{"formula": "trigonal NiV2O6", "sg": "P-31m, #162", "xc": "r²SCAN+U", "remark": "has imaginary modes; without LO-TO splitting", "highest zone-center phonon frequency [cm-1]": 715}
{"formula": "Ca3Cu2O4Br2", "sg": "I4/mmm", "xc": "r²SCAN+rVV10", "remark": "without LO-TO splitting", "highest zone-center phonon frequency [cm-1]": 617}
{"formula": "hexagonal BaGa2O4", "sg": "P6_3, #173", "xc": "r2SCAN meta-GGA", "remark": "without LO-TO splitting", "highest zone-center phonon frequency [cm-1]": 802}
{"formula": "monoclinic Ba2I3Br", "sg": "C2/m, #12", "xc": "r²SCAN+rVV10", "remark": "without LO-TO splitting", "highest zone-center phonon frequency [cm-1]": 124}
{"formula": "triclinic Pb3P4O13", "sg": "P-1, #2", "xc": "r2SCAN meta-GGA", "remark": "without LO-TO splitting", "highest zone-center phonon frequency [cm-1]": 1210}
{"formula": "orthorhombic Ba2YInS5", "sg": "Cmc2_1, #36", "xc": "r²SCAN+rVV10", "remark": "without LO-TO splitting", "highest zone-center phonon frequency [cm-1]": 357}
{"formula": "ThSi2-type YSi2", "sg": "I4_1/amd, #141", "xc": "r2SCAN meta-GGA", "remark": "without LO-TO splitting", "highest zone-center phonon frequency [cm-1]": 427}
{"formula": "CuCo4InSe8", "sg": "F-43m", "xc": "r2SCAN meta-GGA", "remark": "without LO-TO splitting", "highest zone-center phonon frequency [cm-1]": 293}
{"formula": "monoclinic RbK2GdCr2O8", "sg": "C2, #5", "xc": "r²SCAN+U", "remark": "has imaginary modes; without LO-TO splitting", "highest zone-center phonon frequency [cm-1]": 948}
{"formula": "tetragonal ScZrTaO6", "sg": "P4_2nm, #102", "xc": "r2SCAN meta-GGA", "remark": "without LO-TO splitting", "highest zone-center phonon frequency [cm-1]": 830}
{"formula": "orthorhombic La3GaOS5", "sg": "Pnma, #62", "xc": "r2SCAN meta-GGA", "remark": "without LO-TO splitting", "highest zone-center phonon frequency [cm-1]": 445}
{"formula": "Na2BaMg(PO4)2", "sg": "P-3", "xc": "r2SCAN meta-GGA", "remark": "without LO-TO splitting", "highest zone-center phonon frequency [cm-1]": 1119}
{"formula": "orthorhombic PbCrO(BO3)", "sg": "Pnma, #62", "xc": "r²SCAN+U", "remark": "without LO-TO splitting", "highest zone-center phonon frequency [cm-1]": 1303}
{"formula": "monoclinic Zn3(AsO4)2", "sg": "P2_1/c, #14", "xc": "r2SCAN meta-GGA", "remark": "without LO-TO splitting", "highest zone-center phonon frequency [cm-1]": 902}
{"formula": "monoclinic KGaI4", "sg": "P2_1/c, #14", "xc": "r²SCAN+rVV10", "remark": "without LO-TO splitting", "highest zone-center phonon frequency [cm-1]": 230}
{"formula": "monoclinic C18H12N6O4Zn", "sg": "C2, #5", "xc": "r²SCAN+rVV10", "remark": "without LO-TO splitting", "highest zone-center phonon frequency [cm-1]": 3232}